DFT results

SrV₂F₁₂ (strontium vanadium fluoride) [P-4m2, no. 115] by r²SCAN+rVV10 -> magnetic moment per atom 0.00 Bohr magnetons per atom
Fe-Ir compound Fe₂Ir [P-3m1, no. 164] by DFT-r2SCAN -> density 12.91 g/cm³, decomposition energy ΔE_d (compound minus competing phases) 5 meV per atom, cohesive energy E_c 5.66 eV/atom, DOS(E_F) 0.30 per eV per atom
CoCrO₃ (cobalt chromium oxide) [R3c, no. 161] by r²SCAN+rVV10 -> atomic volume 9.0 Å³/atom
CuCrF₆ (copper chromium fluoride) [P-31c, no. 163] by r²SCAN+U -> density 4.48 g/cm³, decomposition energy ΔE_d (compound minus competing phases) 19 meV per atom
Lu-Pd-Zn-In compound Lu₃PdZn₂In₃ [P-62m, no. 189] by DFT-r2SCAN -> atomic volume 21.0 Å³/atom
CoBr₃ (cobalt bromide) [Cmc2₁, no. 36] by DFT-r2SCAN -> formation energy per atom -0.45 eV/atom
AgReO₄ (silver rhenium oxide) [I4₁/amd, no. 141] by DFT-r2SCAN -> density 6.26 g/cm³, decomposition energy ΔE_d (compound minus competing phases) 44 meV per atom, cohesive energy E_c 5.00 eV/atom [lab value: AgReO4 (I41/a): density = 7.05 g/cm³ (298 K)]
KBaCrF₆ (potassium barium chromium fluoride) [P6₃mc, no. 186] by r²SCAN+U (remark: the magnetic order is undecided) -> maximum atomic magnetic moment μ_max 2.39 μB, magnetization 0.27 T, E(lowest non-FM order) − E(FM) 0.0 meV per magnetic atom